r2SCAN meta-GGA run on LaPt₂SbAs [P4/nmm, #129] finished: Im ε_inter at ħω = 3 eV = 11, Im ε_inter at ħω = 5 eV = 8.1
r2SCAN meta-GGA run on Cu₅Au₆Ge [Cmmm, #65] finished: Im ε_inter at ħω = 3 eV = 8.2, Im ε_inter at ħω = 5 eV = 5.8
r2SCAN meta-GGA run on Ti₅VPd₄ [P4/mmm, #123] finished: Im ε_inter at ħω = 3 eV = 15, Im ε_inter at ħω = 5 eV = 10
r2SCAN meta-GGA run on Nb₄AuGaC₂ [P6̄m2, #187] finished: Im ε_inter at ħω = 0.5 eV = 32, Im ε_inter at ħω = 0.75 eV = 48, Im ε_inter at ħω = 1 eV = 48, Im ε_inter at ħω = 1.25 eV = 35, Im ε_inter at ħω = 1.5 eV = 31, Im ε_inter at ħω = 2 eV = 20